Calculated properties

## α-cristobalite SiO$_{2}$(101) surface with 4.9 single silanols/nm², etch step (*NH)SiF2(CH3) + HF(g) + NH3(g) → *NH2 + NH3(g) + SiF3(CH3)(g) (HF breaking the last Si-N back bond, with NH3 as the proton's relay), computational cell spanning 1.63 nm² in the surface plane
HSE06-D3(BJ)//r2SCAN+rVV10 with a CCSD(T) cluster correction results
remark: not checked against measurements; a proton is already shared or passed in the adsorbed state
simultaneous adsorption energy of both reactant molecules (below zero when bound): -1.50 eV